With GGA-PBEsol, we obtain for Co2BeSi in P4/mmm, tetragonal a second-order elastic constant C13 of 157.4 GPa, a second-order elastic constant C33 of 398.3 GPa, a second-order elastic constant C44 of 156.3 GPa, a Voigt-Reuss-Hill Poisson ratio ν_VRH of 0.269, a speed of sound (longitudinal, polycrystalline) of 7.704 km s⁻¹ and a polycrystalline shear wave velocity of 4.333 km s⁻¹. Calculations on Cu2AuBa in R-3m, rhombohedral with HSE yield a second-order elastic constant C13 of 19.17 GPa, a second-order elastic constant C33 of 69.74 GPa, a second-order elastic constant C44 of 8.74 GPa, a Voigt-Reuss-Hill Poisson ratio ν_VRH of 0.367, a speed of sound (longitudinal, polycrystalline) of 2.953 km s⁻¹ and a polycrystalline shear wave velocity of 1.354 km s⁻¹. With r²SCAN, we obtain for Hf2C in P-3m1, trigonal a second-order elastic constant C13 of 55.87 GPa, a second-order elastic constant C33 of 291.2 GPa, a second-order elastic constant C44 of 26.28 GPa, a Voigt-Reuss-Hill Poisson ratio ν_VRH of 0.311, a speed of sound (longitudinal, polycrystalline) of 4.333 km s⁻¹ and a polycrystalline shear wave velocity of 2.269 km s⁻¹. Calculations on InHfSc2 in P4/mmm, tetragonal with WC yield a second-order elastic constant C13 of 72.01 GPa, a second-order elastic constant C33 of 96.86 GPa, a second-order elastic constant C44 of 79.94 GPa, a Voigt-Reuss-Hill Poisson ratio ν_VRH of 0.267, a speed of sound (longitudinal, polycrystalline) of 4.414 km s⁻¹ and a polycrystalline shear wave velocity of 2.489 km s⁻¹. With GGA-PBEsol, we obtain for AlRuCo in P3m1, trigonal a second-order elastic constant C13 of 101.5 GPa, a second-order elastic constant C33 of 372.1 GPa, a second-order elastic constant C44 of 93.86 GPa, a largest on-site spin moment of 1.674 μB, a Voigt-Reuss-Hill Poisson ratio ν_VRH of 0.279 and a speed of sound (longitudinal, polycrystalline) of 6.382 km s⁻¹. With r²SCAN, we obtain for Mg3GaN3 in P63/mmc a second-order elastic constant C13 of 52.93 GPa, a second-order elastic constant C33 of 241.8 GPa, a second-order elastic constant C44 of 17.13 GPa, a Voigt-Reuss-Hill Poisson ratio ν_VRH of 0.362, a speed of sound (longitudinal, polycrystalline) of 6.701 km s⁻¹ and a polycrystalline shear wave velocity of 3.115 km s⁻¹. With HSE, we obtain for NiIr in I4_1/amd, tetragonal a second-order elastic constant C13 of 224.4 GPa, a second-order elastic constant C33 of 498.9 GPa, a second-order elastic constant C44 of 171.2 GPa, a Voigt-Reuss-Hill Poisson ratio ν_VRH of 0.301, a speed of sound (longitudinal, polycrystalline) of 5.420 km s⁻¹ and a polycrystalline shear wave velocity of 2.891 km s⁻¹. Calculations on FeMnF6 in R-3, rhombohedral with GGA-PBEsol (remark: not the ground state) yield a second-order elastic constant C13 of 7.46 GPa, a second-order elastic constant C33 of 75.82 GPa, a second-order elastic constant C44 of 19.78 GPa, a largest on-site spin moment of 3.630 μB, a Voigt-Reuss-Hill Poisson ratio ν_VRH of -0.068 and a speed of sound (longitudinal, polycrystalline) of 3.686 km s⁻¹.